{"compound": "Ir3NiCr2(0001) surface", "space_group": "No. 189", "method": "r2SCAN meta-GGA", "surface energy [J/m2]": 2.34}
{"compound": "BeMn2Ba2As2Te2", "space_group": "No. 115", "method": "r2SCAN+rVV10", "bulk modulus [GPa]": 49}
{"compound": "Cu5Ge2Sb5", "space_group": "No. 143", "system": "spin-restricted", "method": "r2SCAN+rVV10", "density [g/cm³]": 6.88, "cohesive energy [eV/atom]": 3.49, "states at Fermi level [per eV per atom]": 0.305}
{"compound": "Cr2SiBi", "space_group": "P-6m2", "method": "r2SCAN+rVV10", "density [g/cm³]": 7.46, "energy above competing phases [meV/atom]": 353, "cohesive energy [eV/atom]": 3.52, "states at Fermi level [per eV per atom]": 0.40}